Calculations on the (010) surface of CdZn2O3 (Cc) (15.1 Å film) with GGA-PBEsol yield an E_vac − E_CBM of 5.2 eV. With r²SCAN, we obtain for the (101) surface of MgZr2Au3 (P4/mmm) (11.9 Å film) a computed VBM–CBM gap of 0.0 eV. With HSE, we obtain for the (110) surface of Sc3Ni2Ga (P4/mmm) (11.2 Å film) a computed VBM–CBM gap of 0.0 eV. Calculations on a nanosheet of GaAlSeS (P-3m1, No. 164) (thickness 1 layer) with HSE06+D3 (remark: doubtful) yield an E_vac − E_CBM of 3.3 eV. With LDA, we obtain for a Mg2AgGaS4(1 0 0) slab (I-42m, No. 121) (film 5.7 angstroms in thickness) (remark: doubtful: it includes the strain energy of another functional's geometry) a surface formation energy of 1.0 J m⁻². With SevenNet-0 (machine-learned potential), we obtain for NaLiTe (P-62m, No. 189) a K0 of 20 GPa. With HISS, we obtain for an Ag2GaBS4(1 0 0) slab (I-4, No. 82) (film 11.0 angstroms in thickness) a computed VBM–CBM gap of 2.5 eV. Calculations on an YPdAuIn(1 1 0) slab (F-43m, No. 216) (film 4.8 angstroms in thickness) with HSE yield a WF of 3.5 eV. Calculations on Zn2HgBiI3 (Pm, No. 6) with GGA-PBEsol yield a formation energy from the elements of -0.4 eV atom⁻¹. With HISS, we obtain for neutral Vac_{Ni} (site 1 of 3) in Mg2LaNi9 (R-3m, No. 166) (36-site supercell) a density of electronic states g(E) within roughly 0.4 eV on either side of the Fermi level of 0.249 states/eV per atom, a degree of spin polarisation around EF of -2.90 %, a net μ_spin per cell of 10.94 Bohr magnetons and a maximum local spin moment of 0.817 Bohr magnetons. With WC, we obtain for CdSn2Te3 (I4/mmm) a density of electronic states g(E) within roughly 0.2 eV on either side of the Fermi level of 0.187 states/eV per atom. Calculations on Hg_{Ag} in AgTl2AsSe4 (P1, No. 1) (1-in-4 replacement) with r²SCAN yield a substitution energy of 0.9 eV. With r²SCAN, we obtain for neutral Ag_{i} in Au9AgIn2 (P4/mmm, No. 123) (24-site supercell, all Δμ = 0 relative to the elemental phases) a formation energy of 3.5 eV. With HISS, we obtain for the (101) surface of V4MoMn5 (P4/mmm) (11.2 Å film) a density of electronic states g(E) within roughly 0.2 eV on either side of the Fermi level of 0.314 states/eV per atom. Calculations on neutral Vac_{Fe} (next to 8 Fe and 4 Pd) in Fe6PtPd (P4/mmm, No. 123) (32-site supercell) with GGA-PBEsol yield an average outward relaxation of the first-neighbor shell around the defect of -0.045 Å and a max. displacement of host atoms of 0.087 Å. Calculations on LiMgCu12Al2 (Imm2) with r²SCAN yield an average volume per atom of 12 Å³ per atom. With r²SCAN, we obtain for a Ti4In(0 1 0) slab (Immm, No. 71) (film 3.9 angstroms in thickness) a surface formation energy of 1.8 J m⁻². Calculations on a neutral Cd vacancy (site 2 of 4) in Cd4ZnS3Se2 (Cm) (30-atom cell) with DD-RSH-CAM yield a computed largest spacing between adjacent energy levels near the Fermi level of 2.404 eV and a computed gap between the highest occupied and lowest unoccupied levels of 2.404 eV. With vdW-DF3-opt1, we obtain for a TiNb4C4(0 0 1) slab (I4/m, No. 87) (film 6.7 angstroms in thickness) (remark: doubtful) a density of electronic states g(E) within roughly 0.2 eV on either side of the Fermi level of 0.402 states/eV per atom. Calculations on NbAu2 (Cmcm, No. 63) with GGA-PBEsol yield a K0 of 199 GPa. Calculations on a Co8Pt3(1 0 0) slab (C2/m, No. 12) (film 7.8 angstroms in thickness) with PET-OMat-S (machine-learned potential) yield a surface formation energy of 2.4 J m⁻². With LDA, we obtain for stannite Cu2HgSiTe4 (I-42m, No. 121) a computed gap between the highest occupied and lowest unoccupied levels of 0.000 eV. Calculations on a Pd5In2Ge(1 0 0) slab (Pbam, No. 55) (film 8.4 angstroms in thickness) with GGA-PBEsol yield a density of electronic states g(E) within roughly 0.2 eV on either side of the Fermi level of 0.393 states/eV per atom. Calculations on Pd5Ag7 (C2/m, No. 12) with WC yield a density of electronic states g(E) within roughly 0.4 eV on either side of the Fermi level of 0.460 states/eV per atom.